BaWS4 (011) surface (P2_1/c), outermost layer S, subsurface S, Ba, W and S, from the bulk band edges | hybrid DFT (HSE06) | ionization energy: 6.59 eV
Sr3CaSn4O12 (010) surface (Pm), outermost layer O, subsurface O and 2 Sn, from the bulk band edges | DFT (r2SCAN) | ionization energy: 6.33 eV
Pd(SO4)2 (110) surface (C2/m), outermost layer O, subsurface O and S, from the bulk band edges | r²SCAN+rVV10 | ionization energy: 8.79 eV
α-CoC2O4·2H2O (20-1) surface, outermost layer 2 H, subsurface O and CoC2O4, from the bulk band edges | hybrid DFT (HSE06) | ionization energy: 5.45 eV
BaSO4 (Pnma), (210) surface, ending in O over O and BaSO2, from the bulk band edges | DFT (r2SCAN) | ionization energy: 7.72 eV
Zn2Sn2As3P (110) surface (C2), outermost layer half a plane of As, subsurface Zn, from the bulk band edges | hybrid DFT (HSE06) | ionization energy: 4.89 eV
Ba2CoMoO6 (Fm-3m), (100) surface, ending in half a plane of Ba over O, from the bulk band edges | r²SCAN+U | ionization energy: 3.41 eV
BaAl4Se7 (010) surface (Pc), outermost layer Se (out of 3 Se), subsurface Se, from the bulk band edges | hybrid DFT (HSE06) | ionization energy: 6.70 eV
HfTiO4 (001) surface (P-1), outermost layer O, subsurface O and Hf, from the bulk band edges | DFT (r2SCAN) | ionization energy: 8.02 eV
LiTaO3 (Pnma), (001) surface, ending in O (out of 3 O) over half a plane of Li, Ta, 3 O, 2 O (out of 3 O) and Ta, from the bulk band edges | DFT (r2SCAN) | ionization energy: 8.80 eV
MgZn2N2 (01-11) surface (P-3m1), outermost layer N, subsurface MgZn2, from the bulk band edges | DFT (r2SCAN) | ionization energy: 3.21 eV
monoclinic HfO2 (P21/c), (001) surface, ending in O over O and Hf, from the bulk band edges | DFT (r2SCAN) | ionization energy: 7.65 eV
C24H22Na2O12P4 (P-1), (001) surface, ending in Na over O, from the bulk band edges | r²SCAN+rVV10 | ionization energy: 5.73 eV
Ga2SbP (001) surface (I-42d), outermost layer half a plane of Ga, subsurface SbP, from the bulk band edges | hybrid DFT (HSE06) | ionization energy: 4.82 eV
Au3TaTe4 (110) surface (P-43m), outermost layer half a plane of Au2Te2, subsurface AuTaTe2, from the bulk band edges | hybrid DFT (HSE06) | ionization energy: 4.66 eV
CsSO3F (010) surface (P2_1/c), outermost layer half a plane of O, subsurface S, Cs, OF, OF, Cs, S and 4 O, from the bulk band edges | DFT (r2SCAN) | ionization energy: 7.61 eV